Calculated properties

r2SCAN+rVV10 run on hydroxylated h-La₂O₃(0001) with 10.0 OH nm⁻², surface O atom (bonded to 3 La, and to Al of the adsorbate; 0.3 Å below the adsorbate-free surface's top heavy atom) beside the adsorbed product of the step O-H* + AlCl3 → O-AlCl2* + HCl, coverage 0.83 × 10¹⁴ cm⁻² (remark: one of several forms of this termination; the surface is metastable, as it has a lower form; the product may have lower forms) finished: shortest O-La bond distance = 2.45 angstrom, maximum O–La bond length = 3.07 angstrom, d(O–Al_ads) = 1.71 angstrom